## Rh Σ9(221) grain boundary with a vacancy at the loose site
r²SCAN results
grain boundary excess volume: 0.363 Å
resistance-area product: 0.439 fΩ m²

## sulfur migration via the Si³⁺–O–Si³⁺ linkage with a bond angle of 137° (site 13) in model D of the Si(110)–SiO2 interface
HSE06 (CP2K, on relaxed structures, arrangements: 3) results
energy of formation relative to the atom in the silicon crystal: 1.13 eV

## O-covered Ag(111) under a strain of +0.5%
BEEF-vdW (VASP) results
adsorption energy E_ads of O at 1/4 monolayer: -0.25 eV
work function shift at 1/4 ML coverage: 1.2 eV

## Σ = 11 (113) boundary in rhodium containing one C interstitial at position 1 and one H interstitial at position 2
r2SCAN (our DFT code, on a learned potential's structure, mesh ang: 28, transmission mesh ang: 130) results
resistance-area product: 0.523 fΩ m²

## the insertion of CHF into H3Si-SiH3
CCSD(T) (Psi4, basis: cc-pV(T+d)Z) results
reaction energy ΔE: -330.59 kJ mol⁻¹

## Ir Σ19(331) GB with interstitial O at site 1
r²SCAN results
segregation energy per defect: -1.57 eV
boundary energy γ: -0.14 J m⁻²
grain boundary excess volume: 0.713 Å

## 3-fold supercell of the tungsten Σ3(112) grain boundary with fluorine and silicon at interstitial positions 1 and 3, respectively, and sulfur replacing the compressed host atom
r2SCAN (our DFT code, on a learned potential's structure, mesh ang: 24) results
segregation energy per defect: -0.23 eV

## C-for-Ge substitution at plane 2, site 5 (3 Ge + 1 Si coordination) in wide sample 9 of the a-Ti0.50(Si,Ge)0.50-on-Si0.5Ge0.5 contact
HSE06 with spin–orbit coupling results
ΔE_seg (bulk reference): 0.27 eV
electron Schottky barrier shift Δφ_Bn: 0.022 eV

## silicon contacted by amorphous Ti0.50Si0.50 (sample 15) with Sn in place of Si at site 4 of plane 3 (4 neighboring Si atoms)
r²SCAN results
extra volume due to the impurity atom: 7.19 Å3
energy retained once the dopant has been removed: 3e-05 eV
absolute residual volume change after dopant removal: 0.088 Å3

## Σ11(113) grain boundary in Cu with substitutional O at the loose site in a 4-fold supercell
r²SCAN results
segregation energy per defect: -0.0300 eV
grain boundary excess volume: 0.417 Å

## silicon contacted by amorphous Ti0.50Si0.50 (sample 14) with P in place of Si at site 4 of plane 5 (4 neighboring Si atoms)
HSE06 with spin–orbit coupling results
ΔE_seg (bulk reference): -0.17 eV
electron Schottky barrier shift Δφ_Bn: -0.750 eV

## oxygen on a monolayer of Tc on Ru on Ir(111)
the mean of r2SCAN and BEEF-vdW results
adsorption energy E_ads of O at 1/4 monolayer: -3.82 eV
adsorption energy of oxygen on increasing the coverage from 1/4 to 1/2 ML: -3.48 eV
energy of adsorption of additional oxygen from 1/2 up to 1 monolayer coverage: -3.01 eV
work function shift at 1/4 ML coverage: 0.13 eV
ν_⊥(O) at 1/4 ML: 510 cm⁻¹
energy to exchange the top two layers with adsorbed oxygen: 0.14 eV atom⁻¹

## Ru (11-24) grain boundary (structure 2) with C at interstitial site 3
r²SCAN results
segregation energy per defect: -1.27 eV
boundary energy γ: 1.45 J m⁻²
grain boundary excess volume: 0.402 Å
resistance-area product: 0.738 fΩ m²

## elementary oxygen diffusion step along O–Si(IV)–O around site 32 (129° and 137° Si–O–Si bridges) in amorphous SiO2 sample B
HSE06 (CP2K, on relaxed structures, auxiliary basis: admm-tz2p) results
energy change ΔE of the diffusion jump: 0.150 eV

## O/Zr(0001) (10 L O2 at 450 K)
kinetic Monte Carlo on the mean of r2SCAN and BEEF-vdW results
O* coverage: 0.51 ML

## COF2 exchanging with H3Si-OH
CCSD(T) at the basis limit results
barrier height: 1.348 eV
reaction energy: -0.819 eV

## amorphous Ti0.50(Si,Ge)0.50 contact to Si0.5Ge0.5 with Ga replacing Ge at film site 13 (neighbors: 8 Ti + 1 Si, sample 3)
r²SCAN results
extra volume due to the impurity atom: 0.391 Å3
energy retained once the dopant has been removed: 0.00083 eV
absolute residual volume change after dopant removal: 0.083 Å3

## a (10-13) grain boundary in Ru with C in hole 1 and S for its roomy atom
HSE06 (our DFT code, on a learned potential's structure, coarse mesh) results
segregation energy per defect: -1.18 eV

## Si-site As at the junction of amorphous Ti0.50Si0.50 with Si (wide sample no. 1, plane 2, site no. 7, local environment: 2 Ti, 4 Si)
r2SCAN (our DFT code, on VASP's structure, k points: 3) results
ΔE_seg (bulk reference): -0.55 eV
electron Schottky barrier shift Δφ_Bn: -0.079 eV

## elementary fluorine diffusion step along Si⁰–Si³⁺–O in structure A of the (111)-oriented Si–SiO2 interface (-1 charge state, entry 45 with Si–Si = 2.36 Å and Si–O–Si = 141°)
PET-MAD (a learned potential) results
formation energy (references: atom in bulk crystalline Si, host with the same charge): -1.12 eV
energy change ΔE of the diffusion jump: -0.200 eV

## oxygen on Al(111) at +7.5% strain
the mean of r2SCAN and BEEF-vdW results
adsorption energy E_ads of O at 1/4 monolayer: -4.49 eV
adsorption energy of oxygen on increasing the coverage from 1/4 to 1/2 ML: -5.00 eV
energy of adsorption of additional oxygen from 1/2 up to 1 monolayer coverage: -5.38 eV
work function shift at 1/4 ML coverage: -0.10 eV
ν_⊥(O) at 1/4 ML: 361 cm⁻¹
energy to exchange the top two layers with adsorbed oxygen: 0.00 eV atom⁻¹

## amorphous Ni0.50(Si,Ge)0.50 contact to Si0.5Ge0.5 with Sn replacing Ge at film site 1 (neighbors: 4 Ni + 2 Si, sample 2)
HSE06 with spin–orbit coupling results
ΔE_seg (bulk reference): -0.06 eV
electron Schottky barrier shift Δφ_Bn: 0.032 eV

## O/Pt/Pd/Pt(111)
the mean of r2SCAN and BEEF-vdW results
adsorption energy E_ads of O at 1/4 monolayer: -1.14 eV
energy to exchange the top two layers with adsorbed oxygen: -0.033 eV atom⁻¹

## indium replacing silicon at site 1 (surrounded by 2 Ge and 2 Si) in atomic layer 3 of sample 9 of an amorphous Ti0.50(Si,Ge)0.50 contact on Si0.5Ge0.5
HSE06 with spin–orbit coupling results
ΔE_seg (bulk reference): -0.73 eV
electron Schottky barrier shift Δφ_Bn: 0.541 eV